DFT results

When the (011) facet of MoMn$_{2}$B$_{4}$ (Immm) (outermost layer half a plane of Mo, subsurface Mn) is calculated with r2SCAN meta-GGA, the surface relaxation Δz of the outer Mo atoms (relative to the slab center, outward positive) is -0.23 Å.